{"compound": "monoclinic Cu₃Ag₅", "space_group": "C2/m, monoclinic", "method": "SevenNet-l3i5 (machine-learned potential)", "remark": "without LO-TO splitting", "highest-frequency Γ mode without LO–TO splitting [cm-1]": 214}
{"compound": "monoclinic CsTeSe₃", "space_group": "P2₁/c, monoclinic", "system": "(001)-oriented surface, thickness t = 13.1 Å", "method": "hybrid DFT (HSE06)", "electron affinity [eV]": 2.84}
{"compound": "monoclinic Au₇Pd₅", "space_group": "C2/m, monoclinic", "system": "(100)-oriented surface, thickness t = 12.8 Å", "method": "EAM (force field)", "surface energy per unit area [J m-2]": 1.28}
{"compound": "tetragonal AuNb₈", "space_group": "I4/mmm, tetragonal", "system": "(100)-oriented surface, thickness t = 19.3 Å", "method": "DFT-PBEsol", "surface energy per unit area [J m-2]": 3.04}
{"compound": "trigonal PtRhSr₆", "space_group": "P-31c, trigonal", "system": "neutral missing Pt atom (VPt), 32-atom simulation cell", "method": "optB88-vdW", "density of states within about 0.4 eV of the Fermi energy [states/eV per atom]": 0.552}
{"compound": "AlCu₂Mn Heusler alloy", "method": "MACE-MPA-0 (machine-learned potential)", "formation enthalpy [eV per atom]": -0.14}
{"compound": "tetragonal HfSiSe₄", "space_group": "I4₁/a, tetragonal", "method": "PET-OMat-S (machine-learned potential)", "average volume per atom [A^3/atom]": 22.3}
{"compound": "orthorhombic WMg₂O₅", "space_group": "Cmcm, orthorhombic", "system": "F at the O position (FO) (3-fold site), on 1 of 30 sublattice sites", "method": "DFT-PBEsol", "total spin magnetic moment of the cell [Bohr magnetons]": 1, "largest local spin magnetic moment μ_spin [Bohr magnetons]": 0.307}
{"compound": "L-Mg₂NF", "system": "(110)-oriented surface, thickness t = 8.9 Å", "method": "HSEsol", "calculated minimum vertical band gap [eV]": 1.917}
{"compound": "trigonal CrSCl", "space_group": "P3m1, trigonal", "method": "HLE17", "largest local spin magnetic moment μ_spin [Bohr magnetons]": 3.429}
{"compound": "tetragonal TaCrF₆", "space_group": "P4/mmm, tetragonal", "method": "DFT (r2SCAN)", "density of states within about 0.4 eV of the Fermi energy [states/eV per atom]": 0.359, "spin polarisation in the vicinity of the Fermi level [%]": -21.34, "largest local spin magnetic moment μ_spin [Bohr magnetons]": 3.317}
{"compound": "monoclinic W₂Ti₂C₃", "space_group": "C2/m, monoclinic", "system": "(010)-oriented surface, thickness t = 7.6 Å", "method": "SCAN+rVV10", "WF [eV]": 3.79}
{"compound": "trigonal Cu₂MgCa₂", "space_group": "P-3m1, trigonal", "system": "neutral missing Ca atom (VCa), 30-atom simulation cell", "method": "DFT (LDA)", "density of states within about 0.4 eV of the Fermi energy [states/eV per atom]": 0.646}
{"compound": "monoclinic Sc₃NO₃", "space_group": "P2₁/m, monoclinic", "system": "(010)-oriented surface, thickness t = 4.7 Å", "method": "DFT-PBEsol", "surface energy per unit area [J m-2]": 1.85}
{"compound": "monoclinic ordered Hf₀.₅Ti₀.₅Au", "space_group": "C2/m, monoclinic", "method": "DFT (LDA)", "remark": "doubtful: it includes the strain energy of another functional's geometry", "energy of mixing ΔE_mix (reference states: TiAu and HfAu, both in space group Pmma) [meV/atom]": 5.338}
{"compound": "monoclinic Al₃Ga₃ScN₇", "space_group": "Cm, monoclinic", "system": "neutral H interstitial defect (Hᵢ), 42-atom simulation cell, with respect to the elemental phases", "method": "DFT-PBEsol", "E_form [eV]": 1.97}
{"compound": "cubic PuGe₃", "space_group": "Pm-3m, cubic", "system": "(111)-oriented surface, thickness t = 9.7 Å", "method": "PBEsol+D3(BJ)", "remark": "not the ground state", "net magnetization [Bohr magnetons per atom]": 1.31}
{"compound": "rhombohedral OsBaF₆", "space_group": "R-3, rhombohedral", "system": "(11-20)-oriented surface, thickness t = 7.5 Å", "method": "hybrid DFT (HSE06)", "electron affinity [eV]": 4.36}
{"compound": "MgZnSe2", "space_group": "Pmn21", "method": "SevenNet-0 (machine-learned potential)", "formation enthalpy [eV per atom]": -0.98}
{"compound": "Mg3Sc4Ru", "space_group": "P4/mmm", "method": "PET-OMat-S (machine-learned potential)", "remark": "without LO-TO splitting", "highest-frequency Γ mode without LO–TO splitting [cm-1]": 294}
{"compound": "monoclinic GaMg₂Ge", "space_group": "P2₁/m, monoclinic", "system": "neutral missing Ge atom (VGe), 32-atom simulation cell, with respect to the elemental phases", "method": "SG4", "remark": "doubtful: it includes the strain energy of another functional's geometry", "E_form [eV]": 1.08}
{"compound": "InP", "system": "Hf at the In position (HfIn), on 1 of 16 sublattice sites", "method": "DFT (LDA)", "remark": "doubtful: the moment doesn't fit the electron count, so bands are partly filled on this k-mesh", "total spin magnetic moment of the cell [Bohr magnetons]": 0.819, "largest local spin magnetic moment μ_spin [Bohr magnetons]": 0.265}
{"compound": "monoclinic In₃Se₂S₂", "space_group": "C2/m, monoclinic", "system": "(110)-oriented surface, thickness t = 11.1 Å", "method": "DFT (r2SCAN)", "average nearest-neighbor distance ⟨d_NN⟩ [Å]": 2.594, "distance between the top and bottom atomic planes of the slab [Å]": 10.09, "shortest interatomic distance d_min [Å]": 2.484}
{"compound": "orthorhombic BiPbFr", "space_group": "Imm2, orthorhombic", "system": "(010)-oriented surface, thickness t = 10.8 Å", "method": "MS1", "calculated minimum vertical band gap [eV]": 0.477}